DFT results

1. hexagonal La2O3 (P-3m1), neutral Cu interstitial, 30-atom cell, La-rich: DFT-PBEsol formation energy 4.1 eV
2. ordered Mg0.5Hg0.5Te (R3m): HSE06@PBE computed band gap 0.9 eV